First-principles data

The (100) surface plane of Cu$_2$MgSiSe$_4$ in I$\bar{4}$2m (slab thickness = 11.3 Å) was studied in HSE06, where its computed smallest direct gap equals 2.052 eV.
SnGeS$_2$Se$_2$ in Cm was studied in SevenNet-0+D3(BJ) (machine-learned potential), where its lowest optical phonon at the zone centre (negative if imaginary) equals 56.53 cm⁻¹.
Cr substituting for W in HfWSi in Pnma (1 in 8) was studied in GAM, where its density of states within about 0.4 eV of the Fermi level equals 0.457 states/eV per atom.
Within r2SCAN, the (001) surface plane of CoMnGe in Pnma (slab thickness = 14.0 Å) is found to have a net moment of 1.45 μB/atom.
Within PBEsol, the (010) surface plane of SnCu$_2$S$_3$ in Fdd2 (slab thickness = 17.1 Å) is found to have an electron affinity of 4.81 eV.
Within vdW-DF-C09, the (11-20) surface of Ba2AuCuAs2 in P-6m2 (11.0 Å film) (remark: doubtful: it includes the strain energy of another functional's geometry) is found to have a surface energy of 0.98 J/m2.
Within r2SCAN, Y8Cu3Au3Zn2 in I4/mmm is found to have a volume of 22.1 Å³/atom.
Within SOGGA, W substituting for Hf in Hf2AsP in R-3m (1 in 32) is found to have a substitution energy of 2.86 eV.